Relaxed structures from a DFT study of these cases:
- (cyclopentadienyl)tris(dimethylamido)hafnium adsorbed on Si(100)-(2×1), with one Cl on each dimer atom
- the reaction Cl* + HfCp(NMe2)3 → NMe2* + Hf(C5H5)Cl(NMe2)2 (HfCp(NMe2)3 = (cyclopentadienyl)tris(dimethylamido)hafnium) on Si(100)-(2×1), with one Cl on each dimer atom

They can include metastable forms and reference structures, such as a clean host or a free molecule. Learned potentials proposed many of the starting structures, and made any amorphous part.

A slab (C11Cl8H39HfN3Si56), relaxed in r2SCAN+rVV10 with the first 32 atoms held:
118
Lattice="10.8715 0 0 0 10.8715 0 0 0 32.5" pbc="T T F"
H 0.805 0.805 6.004
H 6.24 0.804 6
H 1.913 1.913 6.004
H 7.35 1.914 6
H 3.523 3.523 6.004
H 8.958 3.522 6
H 4.63 4.63 6.004
H 10.068 4.632 6
H 0.804 6.24 6
H 6.241 6.241 6.004
H 7.348 7.348 6.004
H 1.914 7.35 6
H 3.522 8.958 6
H 8.959 8.959 6.004
H 4.632 10.068 6
H 10.066 10.066 6.004
Si 0 0 6.927
Si 5.436 0 6.927
Si 2.718 2.718 6.927
Si 8.154 2.718 6.927
Si 0 5.436 6.927
Si 5.436 5.436 6.927
Si 2.718 8.154 6.927
Si 8.154 8.154 6.927
Si 4.077 1.359 8.286
Si 9.513 1.359 8.286
Si 1.359 4.077 8.286
Si 6.795 4.077 8.286
Si 4.077 6.795 8.286
Si 9.513 6.795 8.286
Si 1.359 9.513 8.286
Si 6.795 9.513 8.286
Si 8.133 0.022 9.642
Si 5.457 2.697 9.643
Si 10.85 2.74 9.643
Si 8.175 5.414 9.642
Si 2.696 5.458 9.642
Si 0.023 8.132 9.642
Si 5.414 8.176 9.643
Si 2.74 10.851 9.643
Si 1.359 1.36 10.923
Si 4.076 4.077 10.922
Si 6.794 6.794 10.922
Si 9.514 9.512 10.921
Si 6.795 1.359 11.076
Si 9.511 4.076 11.077
Si 1.359 6.794 11.076
Si 4.078 9.515 11.077
Si 0 0 12.243
Si 2.717 2.72 12.245
Si 5.435 5.435 12.243
Si 8.154 8.153 12.241
Si 5.437 0.002 12.474
Si 8.152 2.717 12.474
Si 0 5.435 12.472
Si 2.719 8.154 12.471
Si 9.578 1.292 13.724
Si 4.014 1.429 13.725
Si 1.421 4.011 13.727
Si 6.726 4.141 13.725
Si 4.144 6.732 13.722
Si 9.447 6.859 13.721
Si 6.863 9.448 13.721
Si 1.295 9.577 13.721
Si 2.216 0.504 14.93
Si 0.504 2.209 14.937
Si 4.927 3.229 14.944
Si 3.216 4.941 14.934
Si 7.649 5.939 14.931
Si 5.944 7.651 14.933
Si 10.371 8.654 14.932
Si 8.659 10.365 14.937
Cl 2.723 0.02 16.87
Cl 0.018 2.677 16.884
Cl 5.413 2.739 16.885
Cl 8.135 5.44 16.869
Cl 2.694 5.457 16.862
Cl 0.005 8.142 16.861
Cl 5.46 8.138 16.871
Cl 8.155 10.863 16.871
H 10.857 5.252 18.272
H 2.729 8.344 18.269
H 10.004 6.487 19.21
H 0.623 10.07 19.203
C 10.563 5.554 19.288
C 3.114 8.312 19.278
H 9.757 9.789 19.251
H 1.917 4.058 19.391
H 3.954 6.25 19.412
H 9.881 4.774 19.667
C 3.751 7.2 19.884
C 10.658 9.881 19.873
H 2.618 10.329 20.087
N 0.833 5.718 20.157
C 3.052 9.352 20.233
C 1.539 4.466 20.341
H 10.517 10.767 20.512
H 8.802 8.217 20.746
N 10.865 8.683 20.656
H 0.882 3.7 20.784
H 2.391 4.592 21.017
Hf 1.556 7.42 21.024
C 4.07 7.555 21.216
C 9.661 8.377 21.415
C 3.637 8.886 21.429
H 4.546 6.917 21.946
H 9.785 7.47 22.013
H 9.396 9.193 22.103
H 3.732 9.452 22.343
H 10.807 5.469 22.6
N 1.506 6.821 22.997
C 0.519 5.848 23.44
H 3.078 7.939 23.848
H 1.004 4.988 23.928
C 2.307 7.226 24.134
H 10.695 6.282 24.175
H 2.802 6.361 24.603
H 1.691 7.698 24.914

A slab (C11Cl8H39HfN3Si56), relaxed in r2SCAN+rVV10 with the first 32 atoms held:
118
Lattice="10.8715 0 0 0 10.8715 0 0 0 32.5" pbc="T T F"
H 0.805 0.805 6.004
H 6.24 0.804 6
H 1.913 1.913 6.004
H 7.35 1.914 6
H 3.523 3.523 6.004
H 8.958 3.522 6
H 4.63 4.63 6.004
H 10.068 4.632 6
H 0.804 6.24 6
H 6.241 6.241 6.004
H 7.348 7.348 6.004
H 1.914 7.35 6
H 3.522 8.958 6
H 8.959 8.959 6.004
H 4.632 10.068 6
H 10.066 10.066 6.004
Si 0 0 6.927
Si 5.436 0 6.927
Si 2.718 2.718 6.927
Si 8.154 2.718 6.927
Si 0 5.436 6.927
Si 5.436 5.436 6.927
Si 2.718 8.154 6.927
Si 8.154 8.154 6.927
Si 4.077 1.359 8.286
Si 9.513 1.359 8.286
Si 1.359 4.077 8.286
Si 6.795 4.077 8.286
Si 4.077 6.795 8.286
Si 9.513 6.795 8.286
Si 1.359 9.513 8.286
Si 6.795 9.513 8.286
Si 8.132 0.022 9.644
Si 5.457 2.697 9.642
Si 10.85 2.74 9.643
Si 8.175 5.415 9.642
Si 2.696 5.457 9.644
Si 0.022 8.132 9.641
Si 5.414 8.176 9.643
Si 2.74 10.85 9.642
Si 1.36 1.358 10.921
Si 4.078 4.077 10.924
Si 6.795 6.795 10.923
Si 9.514 9.511 10.921
Si 6.793 1.361 11.077
Si 9.51 4.077 11.077
Si 1.358 6.796 11.077
Si 4.077 9.515 11.077
Si 2.719 2.715 12.244
Si 5.436 5.436 12.247
Si 8.156 8.153 12.244
Si 0.001 10.87 12.242
Si 5.435 0.003 12.475
Si 8.15 2.72 12.476
Si 10.867 5.438 12.472
Si 2.717 8.156 12.472
Si 9.575 1.291 13.719
Si 4.012 1.426 13.732
Si 1.422 4.012 13.715
Si 6.727 4.144 13.732
Si 4.14 6.733 13.722
Si 9.444 6.858 13.729
Si 6.862 9.449 13.721
Si 1.295 9.58 13.725
Si 2.212 0.505 14.942
Si 0.501 2.213 14.924
Si 4.925 3.23 14.944
Si 3.211 4.937 14.93
Si 7.644 5.943 14.946
Si 5.937 7.656 14.932
Si 10.37 8.656 14.935
Si 8.658 10.367 14.939
Cl 2.693 0.025 16.888
Cl 10.853 2.709 16.857
Cl 5.405 2.755 16.89
Cl 2.69 5.432 16.86
Cl 8.131 5.467 16.888
Cl 0.016 8.158 16.868
Cl 5.439 8.169 16.863
Cl 8.163 10.866 16.875
H 0.104 5.323 18.246
H 2.999 7.828 18.524
H 2.304 3.378 18.872
H 4.656 6.037 18.853
C 10.647 5.322 19.274
H 3.638 2.413 19.504
H 1.976 1.806 19.622
C 2.778 7.723 19.598
C 2.596 2.715 19.692
H 10.44 3.151 19.745
H 10.533 7.495 19.759
H 1.764 8.086 19.767
C 4.322 5.946 19.897
C 10.359 4.181 20.06
N 2.935 6.355 20.052
C 10.424 6.469 20.075
H 3.462 8.401 20.131
H 4.459 4.909 20.207
H 4.996 6.576 20.499
N 2.458 3.373 20.975
Hf 1.553 5.193 21.055
C 9.971 4.625 21.347
C 10.009 6.039 21.352
H 3.921 2.205 21.949
H 2.272 1.578 22.083
C 2.867 2.505 22.056
H 9.707 3.989 22.179
H 9.777 6.68 22.188
H 3.853 5.823 22.604
H 2.751 3.01 23.015
N 1.796 5.602 23.038
C 3.161 5.899 23.446
H 10.765 5.404 23.909
H 3.249 6.915 23.858
H 3.505 5.198 24.222
C 0.914 5.668 24.18
H 0.9 6.675 24.626
H 1.239 4.976 24.971

A slab (C11Cl8H39HfN3Si56), relaxed in r2SCAN+rVV10 with the first 32 atoms held:
118
Lattice="10.8715 0 0 0 10.8715 0 0 0 32.5" pbc="T T F"
H 0.805 0.805 6.004
H 6.24 0.804 6
H 1.913 1.913 6.004
H 7.35 1.914 6
H 3.523 3.523 6.004
H 8.958 3.522 6
H 4.63 4.63 6.004
H 10.068 4.632 6
H 0.804 6.24 6
H 6.241 6.241 6.004
H 7.348 7.348 6.004
H 1.914 7.35 6
H 3.522 8.958 6
H 8.959 8.959 6.004
H 4.632 10.068 6
H 10.066 10.066 6.004
Si 0 0 6.927
Si 5.436 0 6.927
Si 2.718 2.718 6.927
Si 8.154 2.718 6.927
Si 0 5.436 6.927
Si 5.436 5.436 6.927
Si 2.718 8.154 6.927
Si 8.154 8.154 6.927
Si 4.077 1.359 8.286
Si 9.513 1.359 8.286
Si 1.359 4.077 8.286
Si 6.795 4.077 8.286
Si 4.077 6.795 8.286
Si 9.513 6.795 8.286
Si 1.359 9.513 8.286
Si 6.795 9.513 8.286
Si 8.133 0.021 9.643
Si 5.457 2.696 9.642
Si 10.851 2.739 9.642
Si 8.177 5.414 9.642
Si 2.696 5.459 9.642
Si 0.021 8.133 9.643
Si 5.413 8.176 9.641
Si 2.739 10.851 9.643
Si 1.357 1.359 10.924
Si 4.076 4.076 10.919
Si 6.796 6.797 10.918
Si 9.514 9.513 10.926
Si 6.795 1.358 11.075
Si 9.516 4.077 11.076
Si 1.359 6.797 11.077
Si 4.075 9.511 11.076
Si 2.714 2.722 12.243
Si 5.438 5.436 12.235
Si 8.151 8.154 12.244
Si 0.002 0 12.251
Si 8.157 2.717 12.469
Si 0.002 5.436 12.474
Si 2.717 8.155 12.476
Si 5.434 10.87 12.47
Si 9.577 1.295 13.727
Si 4.008 1.423 13.714
Si 1.428 4.016 13.731
Si 6.734 4.144 13.712
Si 4.144 6.725 13.716
Si 9.446 6.859 13.722
Si 6.857 9.448 13.725
Si 1.296 9.579 13.736
Si 2.213 0.515 14.941
Si 0.5 2.222 14.937
Si 4.94 3.215 14.915
Si 3.233 4.931 14.942
Si 7.649 5.938 14.934
Si 5.938 7.644 14.929
Si 10.361 8.657 14.934
Si 8.654 10.369 14.937
Cl 5.478 2.674 16.832
Cl 2.713 0.049 16.885
Cl 0.003 2.728 16.873
Cl 2.796 5.432 16.888
Cl 8.125 5.447 16.878
Cl 5.426 8.113 16.869
Cl 10.833 8.148 16.872
Cl 8.162 10.85 16.879
H 2.613 8.317 18.219
H 2.533 3.135 18.651
H 5.951 4.521 18.979
H 4.575 9.457 19.138
H 1.775 7.105 19.192
C 2.363 8.024 19.249
H 4.123 3.134 19.415
H 0.825 4.734 19.4
H 6.59 7.071 19.452
C 3.061 3.27 19.606
H 1.715 8.814 19.662
C 6.035 4.978 19.953
N 3.555 7.838 20.051
C 4.298 9.075 20.133
N 2.788 4.566 20.188
C 6.376 6.325 20.203
H 2.724 2.457 20.27
C 1.351 4.722 20.368
H 3.703 9.866 20.617
H 5.215 8.951 20.712
H 1.115 5.649 20.896
H 0.931 3.891 20.955
Hf 3.963 6.058 20.971
C 5.812 4.344 21.202
H 5.524 3.314 21.35
C 6.348 6.531 21.601
H 6.551 7.459 22.116
C 6.004 5.303 22.22
H 2.695 8.439 22.612
N 2.992 6.372 22.743
H 3.107 4.324 23.202
H 5.896 5.138 23.281
C 2.569 7.624 23.326
H 1.508 7.589 23.619
C 2.8 5.269 23.66
H 1.743 5.165 23.947
H 3.141 7.872 24.235
H 3.377 5.395 24.59

A slab (C11Cl8H39HfN3Si56), relaxed in r2SCAN+rVV10 with the first 32 atoms held:
118
Lattice="10.8715 0 0 0 10.8715 0 0 0 32.5" pbc="T T F"
H 0.805 0.805 6.004
H 6.24 0.804 6
H 1.913 1.913 6.004
H 7.35 1.914 6
H 3.523 3.523 6.004
H 8.958 3.522 6
H 4.63 4.63 6.004
H 10.068 4.632 6
H 0.804 6.24 6
H 6.241 6.241 6.004
H 7.348 7.348 6.004
H 1.914 7.35 6
H 3.522 8.958 6
H 8.959 8.959 6.004
H 4.632 10.068 6
H 10.066 10.066 6.004
Si 0 0 6.927
Si 5.436 0 6.927
Si 2.718 2.718 6.927
Si 8.154 2.718 6.927
Si 0 5.436 6.927
Si 5.436 5.436 6.927
Si 2.718 8.154 6.927
Si 8.154 8.154 6.927
Si 4.077 1.359 8.286
Si 9.513 1.359 8.286
Si 1.359 4.077 8.286
Si 6.795 4.077 8.286
Si 4.077 6.795 8.286
Si 9.513 6.795 8.286
Si 1.359 9.513 8.286
Si 6.795 9.513 8.286
Si 8.132 0.022 9.643
Si 5.458 2.696 9.643
Si 10.85 2.74 9.643
Si 8.175 5.415 9.642
Si 2.697 5.457 9.643
Si 0.021 8.132 9.643
Si 5.415 8.176 9.643
Si 2.74 10.849 9.641
Si 1.36 1.357 10.92
Si 4.078 4.077 10.923
Si 6.796 6.796 10.923
Si 9.511 9.512 10.923
Si 6.796 1.36 11.078
Si 9.51 4.077 11.075
Si 1.358 6.793 11.076
Si 4.078 9.515 11.076
Si 0 0.001 12.241
Si 2.72 2.714 12.241
Si 5.437 5.437 12.243
Si 8.153 8.155 12.247
Si 5.438 0.001 12.474
Si 8.155 2.72 12.476
Si 10.867 5.435 12.472
Si 2.717 8.155 12.467
Si 9.582 1.295 13.724
Si 4.016 1.426 13.727
Si 1.419 4.004 13.715
Si 6.731 4.147 13.728
Si 4.143 6.735 13.718
Si 9.446 6.86 13.728
Si 6.859 9.448 13.727
Si 1.293 9.576 13.718
Si 2.221 0.494 14.93
Si 0.511 2.207 14.941
Si 4.927 3.234 14.935
Si 3.212 4.935 14.914
Si 7.646 5.947 14.942
Si 5.932 7.655 14.941
Si 10.369 8.658 14.937
Si 8.661 10.369 14.932
Cl 2.681 5.416 16.847
Cl 0.024 2.696 16.882
Cl 5.405 2.785 16.889
Cl 8.15 5.457 16.88
Cl 5.411 8.148 16.871
Cl 10.857 8.183 16.882
Cl 2.74 10.831 16.853
Cl 8.181 10.87 16.871
H 5.435 0.216 18.198
H 5.655 5.939 18.711
H 2.236 7.38 18.801
H 6.307 9.869 19.13
H 3.5 1.37 19.243
C 5.728 10.79 19.214
H 1.543 9.907 19.343
H 4.028 5.896 19.39
H 7.271 7.586 19.529
H 6.395 0.704 19.602
C 5.075 6.062 19.636
C 2.079 7.792 19.786
C 1.715 9.128 20.07
N 4.574 10.608 20.07
C 3.846 0.98 20.212
N 5.278 7.368 20.221
H 5.397 5.262 20.322
C 6.699 7.577 20.47
H 4.479 1.76 20.663
H 2.972 0.856 20.856
C 2.216 7.104 21.019
H 6.878 8.525 20.983
Hf 4.074 8.845 20.971
H 2.494 6.068 21.142
H 7.116 6.778 21.101
C 1.651 9.272 21.475
H 1.407 10.176 22.015
C 1.955 8.017 22.061
H 5.295 0.314 22.698
N 4.907 9.132 22.82
H 1.992 7.806 23.119
H 4.693 7.092 23.28
C 5.352 10.369 23.419
C 5.001 8.03 23.752
H 6.395 10.294 23.765
H 6.034 7.892 24.107
H 4.746 10.644 24.298
H 4.37 8.181 24.643

A slab (C11Cl8H39HfN3Si56), relaxed in r2SCAN+rVV10 with the first 32 atoms held:
118
Lattice="10.8715 0 0 0 10.8715 0 0 0 32.5" pbc="T T F"
H 0.805 0.805 6.004
H 6.24 0.804 6
H 1.913 1.913 6.004
H 7.35 1.914 6
H 3.523 3.523 6.004
H 8.958 3.522 6
H 4.63 4.63 6.004
H 10.068 4.632 6
H 0.804 6.24 6
H 6.241 6.241 6.004
H 7.348 7.348 6.004
H 1.914 7.35 6
H 3.522 8.958 6
H 8.959 8.959 6.004
H 4.632 10.068 6
H 10.066 10.066 6.004
Si 0 0 6.927
Si 5.436 0 6.927
Si 2.718 2.718 6.927
Si 8.154 2.718 6.927
Si 0 5.436 6.927
Si 5.436 5.436 6.927
Si 2.718 8.154 6.927
Si 8.154 8.154 6.927
Si 4.077 1.359 8.286
Si 9.513 1.359 8.286
Si 1.359 4.077 8.286
Si 6.795 4.077 8.286
Si 4.077 6.795 8.286
Si 9.513 6.795 8.286
Si 1.359 9.513 8.286
Si 6.795 9.513 8.286
Si 8.132 0.022 9.642
Si 5.457 2.696 9.643
Si 10.85 2.74 9.641
Si 8.175 5.415 9.643
Si 2.697 5.457 9.642
Si 0.022 8.132 9.643
Si 5.414 8.175 9.642
Si 2.74 10.85 9.644
Si 1.358 1.361 10.921
Si 4.077 4.078 10.923
Si 6.794 6.795 10.923
Si 9.512 9.514 10.921
Si 6.794 1.358 11.077
Si 9.514 4.076 11.076
Si 1.362 6.795 11.077
Si 4.078 9.511 11.077
Si -0.001 0.002 12.241
Si 2.716 2.719 12.244
Si 5.435 5.436 12.246
Si 8.152 8.157 12.243
Si 8.154 2.716 12.471
Si 0.004 5.435 12.471
Si 2.722 8.152 12.475
Si 5.436 10.869 12.475
Si 9.577 1.293 13.724
Si 4.01 1.423 13.721
Si 1.427 4.014 13.728
Si 6.731 4.14 13.721
Si 4.144 6.728 13.732
Si 9.45 6.861 13.714
Si 6.86 9.446 13.731
Si 1.296 9.581 13.719
Si 2.213 0.505 14.938
Si 0.501 2.215 14.934
Si 4.934 3.217 14.932
Si 3.227 4.929 14.946
Si 7.66 5.935 14.928
Si 5.947 7.643 14.943
Si 10.37 8.659 14.923
Si 8.659 10.367 14.942
Cl 2.71 0.005 16.873
Cl 5.433 2.707 16.863
Cl 10.856 2.713 16.868
Cl 2.74 5.405 16.887
Cl 8.18 5.44 16.859
Cl 5.468 8.118 16.889
Cl 0.016 8.159 16.855
Cl 8.177 10.849 16.887
H 10.764 5.52 18.243
H 7.85 3.07 18.526
H 6.213 4.856 18.876
H 8.534 7.5 18.867
C 0.228 5.534 19.269
H 7.221 8.477 19.523
C 8.098 3.17 19.594
H 8.888 9.075 19.6
H 9.117 2.811 19.735
H 0.434 7.711 19.713
C 8.265 8.17 19.689
H 0.35 3.367 19.781
C 6.557 4.944 19.917
C 0.519 6.685 20.039
H 7.429 2.488 20.141
C 0.46 4.397 20.083
N 7.946 4.536 20.056
H 6.423 5.98 20.231
H 5.889 4.312 20.525
N 8.429 7.519 20.972
Hf 9.334 5.698 21.052
C 0.917 6.258 21.329
C 0.883 4.844 21.351
H 6.988 8.685 21.981
C 8.047 8.393 22.058
H 8.635 9.324 22.059
H 1.124 4.214 22.193
H 1.184 6.904 22.152
H 7.048 5.081 22.606
N 9.105 5.301 23.039
H 8.195 7.897 23.017
C 7.74 5.013 23.449
H 7.648 4.002 23.874
H 0.139 5.494 23.903
C 9.988 5.245 24.18
H 7.398 5.724 24.217
H 9.992 4.246 24.642
H 9.672 5.954 24.96

A slab (C11Cl8H39HfN3Si56), relaxed in r2SCAN+rVV10 with the first 32 atoms held:
118
Lattice="10.8715 0 0 0 10.8715 0 0 0 32.5" pbc="T T F"
H 0.805 0.805 6.004
H 6.24 0.804 6
H 1.913 1.913 6.004
H 7.35 1.914 6
H 3.523 3.523 6.004
H 8.958 3.522 6
H 4.63 4.63 6.004
H 10.068 4.632 6
H 0.804 6.24 6
H 6.241 6.241 6.004
H 7.348 7.348 6.004
H 1.914 7.35 6
H 3.522 8.958 6
H 8.959 8.959 6.004
H 4.632 10.068 6
H 10.066 10.066 6.004
Si 0 0 6.927
Si 5.436 0 6.927
Si 2.718 2.718 6.927
Si 8.154 2.718 6.927
Si 0 5.436 6.927
Si 5.436 5.436 6.927
Si 2.718 8.154 6.927
Si 8.154 8.154 6.927
Si 4.077 1.359 8.286
Si 9.513 1.359 8.286
Si 1.359 4.077 8.286
Si 6.795 4.077 8.286
Si 4.077 6.795 8.286
Si 9.513 6.795 8.286
Si 1.359 9.513 8.286
Si 6.795 9.513 8.286
Si 8.133 0.022 9.644
Si 5.457 2.697 9.643
Si 10.852 2.738 9.641
Si 8.176 5.415 9.643
Si 2.696 5.457 9.644
Si 0.022 8.133 9.643
Si 5.412 8.178 9.639
Si 2.74 10.849 9.644
Si 1.359 1.358 10.923
Si 4.076 4.075 10.925
Si 6.793 6.8 10.916
Si 9.514 9.514 10.925
Si 6.794 1.358 11.078
Si 9.517 4.075 11.073
Si 1.36 6.796 11.078
Si 4.078 9.51 11.078
Si 0.001 0.001 12.249
Si 2.719 2.712 12.247
Si 5.434 5.445 12.237
Si 8.149 8.156 12.241
Si 8.159 2.717 12.468
Si 0.002 5.433 12.471
Si 2.719 8.153 12.478
Si 5.435 10.869 12.475
Si 9.575 1.292 13.729
Si 4.01 1.415 13.73
Si 1.426 4.009 13.724
Si 6.738 4.153 13.703
Si 4.141 6.727 13.731
Si 9.441 6.856 13.714
Si 6.86 9.447 13.729
Si 1.299 9.582 13.73
Si 0.5 2.216 14.937
Si 4.954 3.219 14.907
Si 3.233 4.914 14.934
Si 7.647 5.943 14.939
Si 5.935 7.653 14.943
Si 10.366 8.65 14.919
Si 8.659 10.364 14.946
Si 2.211 0.506 14.959
Cl 5.525 2.734 16.823
Cl 0.001 8.109 16.842
Cl 2.669 0.041 16.916
Cl 10.857 2.718 16.869
Cl 2.756 5.354 16.888
Cl 8.147 5.448 16.873
Cl 5.423 8.166 16.873
Cl 8.188 10.834 16.895
H 5.126 0.48 18.496
H 2.829 7.641 18.545
H 3.526 2.512 18.846
H 0.258 10.122 18.947
H 1.316 8.153 19.299
H 0.952 1.769 19.478
C 2.301 7.74 19.505
C 5.109 0.381 19.591
H 5.247 10.194 19.823
C 3.723 2.302 19.908
H 2.165 6.72 19.901
H 4.918 7.733 19.927
C 0.36 10.55 19.933
H 5.982 0.925 19.982
N 3.874 0.887 20.167
C 0.716 1.015 20.213
H 4.636 2.852 20.179
N 3.034 8.571 20.433
H 2.903 2.725 20.49
C 4.273 7.905 20.804
Hf 2.634 10.459 21.137
H 4.073 6.919 21.249
C 0.164 9.881 21.167
H 10.767 8.842 21.291
H 4.834 8.497 21.528
C 0.747 1.177 21.617
H 1.001 2.081 22.152
C 0.401 10.807 22.209
H 4.895 1.12 22.754
N 3.581 10.377 22.941
H 0.34 10.606 23.268
C 4.572 0.396 23.502
H 2.426 8.697 23.463
H 5.458 10.712 23.848
C 3.156 9.383 23.905
H 4.004 8.774 24.253
H 4.183 0.949 24.371
H 2.695 9.837 24.796

A slab (C2Cl7H22NSi56), relaxed in r2SCAN+rVV10 with the first 32 atoms held:
88
Lattice="10.8715 0 0 0 10.8715 0 0 0 32.5" pbc="T T F"
H 0.805 0.805 6.004
H 6.24 0.804 6
H 1.913 1.913 6.004
H 7.35 1.914 6
H 3.523 3.523 6.004
H 8.958 3.522 6
H 4.63 4.63 6.004
H 10.068 4.632 6
H 0.804 6.24 6
H 6.241 6.241 6.004
H 7.348 7.348 6.004
H 1.914 7.35 6
H 3.522 8.958 6
H 8.959 8.959 6.004
H 4.632 10.068 6
H 10.066 10.066 6.004
Si 0 0 6.927
Si 5.436 0 6.927
Si 2.718 2.718 6.927
Si 8.154 2.718 6.927
Si 0 5.436 6.927
Si 5.436 5.436 6.927
Si 2.718 8.154 6.927
Si 8.154 8.154 6.927
Si 4.077 1.359 8.286
Si 9.513 1.359 8.286
Si 1.359 4.077 8.286
Si 6.795 4.077 8.286
Si 4.077 6.795 8.286
Si 9.513 6.795 8.286
Si 1.359 9.513 8.286
Si 6.795 9.513 8.286
Si 8.127 0.026 9.644
Si 5.458 2.695 9.644
Si 10.851 2.737 9.643
Si 8.173 5.415 9.642
Si 2.7 5.453 9.643
Si 0.02 8.134 9.64
Si 5.416 8.177 9.645
Si 2.742 10.85 9.641
Si 1.364 1.357 10.923
Si 4.08 4.072 10.929
Si 6.789 6.789 10.927
Si 9.508 9.515 10.917
Si 6.792 1.362 11.087
Si 9.5 4.066 11.071
Si 1.362 6.796 11.066
Si 4.089 9.529 11.078
Si 10.866 0.002 12.237
Si 8.149 8.157 12.24
Si 2.73 2.703 12.252
Si 5.442 5.423 12.257
Si 10.866 5.427 12.444
Si 2.728 8.162 12.45
Si 5.433 0.019 12.502
Si 8.136 2.727 12.49
Si 9.572 1.294 13.724
Si 1.417 4.01 13.69
Si 4.141 6.742 13.706
Si 9.449 6.845 13.694
Si 6.866 9.452 13.739
Si 1.306 9.577 13.697
Si 4.02 1.451 13.783
Si 6.692 4.119 13.77
Si 2.192 0.501 14.93
Si 0.498 2.224 14.921
Si 3.173 4.976 14.909
Si 7.658 5.932 14.913
Si 5.943 7.642 14.928
Si 10.402 8.62 14.893
Si 8.71 10.327 14.923
Si 4.87 3.256 15.075
H 5.511 0.829 16.385
N 5.092 2.868 16.722
Cl 2.452 5.59 16.75
Cl 10.866 8.137 16.84
Cl 0.002 2.725 16.86
Cl 8.214 5.469 16.851
Cl 5.432 8.13 16.873
Cl 8.401 10.678 16.935
Cl 2.568 10.833 16.888
C 5.571 1.577 17.178
H 5.028 4.881 17.374
H 6.612 1.646 17.504
C 5.198 3.879 17.766
H 4.966 1.22 18.019
H 6.198 3.861 18.212
H 4.46 3.692 18.553

A slab (C2Cl7H22NSi56), relaxed in r2SCAN+rVV10 with the first 32 atoms held:
88
Lattice="10.8715 0 0 0 10.8715 0 0 0 32.5" pbc="T T F"
H 0.805 0.805 6.004
H 6.24 0.804 6
H 1.913 1.913 6.004
H 7.35 1.914 6
H 3.523 3.523 6.004
H 8.958 3.522 6
H 4.63 4.63 6.004
H 10.068 4.632 6
H 0.804 6.24 6
H 6.241 6.241 6.004
H 7.348 7.348 6.004
H 1.914 7.35 6
H 3.522 8.958 6
H 8.959 8.959 6.004
H 4.632 10.068 6
H 10.066 10.066 6.004
Si 0 0 6.927
Si 5.436 0 6.927
Si 2.718 2.718 6.927
Si 8.154 2.718 6.927
Si 0 5.436 6.927
Si 5.436 5.436 6.927
Si 2.718 8.154 6.927
Si 8.154 8.154 6.927
Si 4.077 1.359 8.286
Si 9.513 1.359 8.286
Si 1.359 4.077 8.286
Si 6.795 4.077 8.286
Si 4.077 6.795 8.286
Si 9.513 6.795 8.286
Si 1.359 9.513 8.286
Si 6.795 9.513 8.286
Si 8.126 0.027 9.643
Si 5.457 2.696 9.645
Si 10.852 2.737 9.643
Si 8.173 5.415 9.642
Si 2.701 5.452 9.643
Si 0.021 8.133 9.64
Si 5.416 8.177 9.645
Si 2.742 10.85 9.641
Si 1.367 1.358 10.923
Si 4.08 4.072 10.931
Si 6.788 6.789 10.927
Si 9.507 9.515 10.913
Si 6.791 1.363 11.086
Si 9.501 4.067 11.071
Si 1.363 6.795 11.066
Si 4.088 9.528 11.078
Si 10.866 0.002 12.231
Si 8.148 8.159 12.236
Si 2.732 2.702 12.257
Si 5.441 5.424 12.259
Si 10.869 5.427 12.444
Si 5.432 0.018 12.501
Si 8.135 2.728 12.488
Si 2.729 8.16 12.452
Si 9.572 1.295 13.717
Si 1.419 4.012 13.694
Si 4.141 6.741 13.711
Si 9.449 6.847 13.69
Si 6.865 9.452 13.736
Si 1.302 9.577 13.692
Si 4.02 1.446 13.789
Si 6.693 4.119 13.771
Si 2.185 0.499 14.928
Si 0.495 2.225 14.918
Si 3.179 4.971 14.915
Si 7.662 5.933 14.91
Si 5.946 7.642 14.929
Si 10.398 8.623 14.892
Si 8.707 10.332 14.919
Si 4.877 3.247 15.078
H 5.429 0.803 16.441
N 5.106 2.869 16.727
Cl 8.234 5.477 16.845
Cl 2.471 5.574 16.764
Cl 10.864 8.134 16.837
Cl 10.868 2.722 16.858
Cl 5.445 8.129 16.877
Cl 8.387 10.707 16.924
Cl 2.536 10.815 16.886
C 5.495 1.563 17.223
H 5.103 4.894 17.344
H 6.524 1.584 17.591
C 5.245 3.894 17.753
H 4.839 1.256 18.043
H 6.246 3.855 18.196
H 4.504 3.743 18.545
